Computed values

- wurtzite GaN [P63mc], interstitial Ir, charge 0, spin 1/2, about Cs symmetry, nucleus: Ga with 4 N at 1.88 to 1.96 Å, 3.63 Å from the atom with the most spin, mean of 2 alike: DFT-HSE06 (remark: the isotropic part lacks core polarization) principal ⁶⁹Ga hyperfine value (smallest in size) -2.15 MHz, principal ⁶⁹Ga hyperfine value (middle in size) -3.05 MHz, principal ⁶⁹Ga hyperfine value (largest in size) 6.84 MHz